First-principles data

At the HSE level, Be_B-Mg_B in cubic boron nitride (charge -1, spin 1/2, about Cs symmetry, nucleus: N with 2 B at 1.49 Å, 1 Be at 1.64 Å and 1 Mg at 1.85 Å, with the most spin) shows a ¹⁴N HFC principal value Aii (lowest in magnitude) of -0.52 MHz, a principal component of A(¹⁴N) with the second-largest magnitude of -0.69 MHz, an A(¹⁴N) principal value (largest in magnitude) of 92.3 MHz and a core-polarization correction to the ¹⁴N Fermi-contact hyperfine coupling of -30.6 MHz. At the r2SCAN ΔSCF level, an O atom (bonded to 1 Si at 1.68 Å, 2 Hf at 2.18 to 2.26 Å and 1 Ti at 2.34 Å; bonded to the added Si; 2.3 Å into the monoclinic HfO2(010) from the electrode's outer plane) at Si on Hf's site (3.1 Å into the monoclinic HfO2(010) from the electrode's outer plane) in a stack of monoclinic HfO2(010) sandwiched between TiN(001) electrodes (remark: atoms' shifts narrowly missed their lab check; one small model of the interface; the stack has a lower, rebuilt form; includes a wider rearrangement of the stack) shows a change in the same atom's O 1s binding energy on introducing the defect of 1.24 eV. According to r²SCAN, one additional O atom incorporated in an amorphous Ni55W45 matrix (avg. over cells, w/o ZPE) (remark: not checked against measurements; a cell of the glass isn't fully settled; the settled glass's own saddles weren't calculated, which makes the barrier unsure; for H in metallic glasses such barriers are mostly above the measured ones; a learned potential made the glass) has a per-atom activation energy of the permeation coefficient with spin-triplet O2 gas as the reference of -0.45 eV. At the LAK + Landauer transport level, tungsten incorporated on the aluminum sublattice at the Σ5 (210) symmetric tilt grain boundary about [001] in CsCl-type NiAl (with 5.45 solute atoms per square nanometre) (remark: the same calculation in r2SCAN missed its lab check on pure metals' clean boundaries; may not be converged) shows a RA_doped − RA_clean of 0.771 fΩ m², a specific resistance of 1.62 fΩ m², an average electron reflection coefficient of 62.2 % and a Landauer conductance per unit area of 0.3834 ×10¹⁵ S/m². At the PBEsol on HSE06 geometries level, the point defect Pt_Zn in B4 zinc(II) oxide (charge -1, spin 1/2, about Cs symmetry, nucleus: O with 4 Zn at 1.94 to 1.99 Å, 3.18 Å from the atom with the most spin) shows a ¹⁷O isotropic hyperfine coupling constant of -13.3 MHz, a ¹⁷O dipolar hyperfine coupling T (A∥ = a_iso + 2T) of -1.67 MHz, a ¹⁷O CQ of 0.54 MHz and a site spin magnetisation (Voronoi-cell integration) of 0.013 electrons. According to r2SCAN+rVV10, a short-circuited capacitor of orthorhombic Pca2_1 Hf0.5Zr0.5O2(001) with ZrN(001) electrodes (8 cation planes thick, ordered alloy, rock-salt ZrN strained to fit the film, abrupt single-domain model, polarization counted from cubic fluorite, at the interface that the polarization points away from) (remark: not checked against measurements; the film reconstructed here) has an interfacial O–Zr contact density (O in the film, Zr in the electrode) of 9.5 per nm², a closest O(film)···Zr(electrode) contact of 2.10 Å, an average O(film)–Zr(electrode) contact distance of 2.13 Å, an interfacial Zr–N contact density (Zr in the film, N in the electrode) of 1.9 per nm², a closest Zr(film)···N(electrode) contact of 2.63 Å and an average Zr(film)–N(electrode) contact distance of 2.63 Å. At the r2SCAN+rVV10 with PBEsol's Born charges and ε∞ level, rutile TiO2 with 1 Sc for Ti and 1 Cl for O in 16 formula units (lowest arrangement found, stress-free, space group Cm, the ideal rutile cell's axes a ≤ b, single domain at 0 K and fixed strain) (remark: this method missed its lab check; the rutile cell can't hold a distortion that may lower it; the cell is polar, so this may be a frozen ferroelectric's response; undoped rutile TiO2 comes out much too soft) shows a smallest eigenvalue of the static dielectric tensor of 33.1, a second-largest principal static dielectric constant of 145 and a maximum static dielectric eigenvalue ε_max of 180. At the ωB97X-D3(BJ) level, the homogeneous gas-phase protolytic reaction between SiI(OCH3)3 and HI producing SiI2(OCH3)2 and CH3OH shows a Si–O interatomic distance for the bond that reacts in the first reactant of 1.62 Å, a Mayer bond index for the Si-O bond that reacts in the first reactant of 1.26, a first reactant's Hirshfeld charge on silicon of 0.48 e, a reacting H-I bond distance in reactant 2 of 1.61 Å and a H–I Mayer bond order in the second reactant (reacting bond) of 0.99. At the r2SCAN+rVV10 level, one H2 molecule on a freestanding defect-free 1H-MoS2 single layer (TS geometry for crossing the membrane) (remark: the gas bonds to the opening on its way, and may stay there; the molecule splits and forms again on the way) shows a harmonic wavenumber ν̃ of the highest-frequency guest mode (rigid membrane) of 1267 cm^-1, a 2nd highest harmonic normal-mode frequency of the guest with all host atoms fixed of 1116 cm^-1, a 3rd largest harmonic wavenumber from the guest-only partial Hessian (sheet fixed) of 1026 cm^-1, a harmonic frequency of the guest's 4th highest mode (frozen sheet) of 936 cm^-1, a harmonic frequency of the guest's 5th highest mode (frozen sheet) of 700 cm^-1 and an imaginary frequency along the reaction coordinate with the sheet fixed of 223 cm^-1. At the r2SCAN+rVV10 level, the etch step (*C)2(*CH)CH + CF3(g) → (*C)2(*CH)C• + CHF3(g) (CF3• taking H) on diamond(100)(2×1) with a single H on every dimer atom (periodic slab with a lateral area of 1.01 nm²) shows a Δμz per cell (TS − initial surface, z pointing out of the surface) of -0.34 e Å and a shift in the out-of-plane dipole per cell relative to the pre-step surface (positive toward vacuum, after reaction and loss of any volatile product) of -0.08 e Å. At the r²SCAN level, an In atom (bonded to 6 O at 2.08 to 2.38 Å) in amorphous indium-gallium oxide (1:1 In:Ga) (no defects, quench #8) (remark: such values missed their lab check, which had only other elements; a learned potential made the glass) shows a C_Q(¹¹⁵In) of 283 MHz and a quadrupole asymmetry parameter η of 0.43. According to RPBE//rev-vdW-DF2, CH3C(ads) → CH3(ads) + C(ads) on NiSi(010) with mixed Ni–Si termination, indexed with axes b < a < c (remark: not checked against measurements) has a ΔEr (each adsorbed species calculated separately) of 0.22 eV.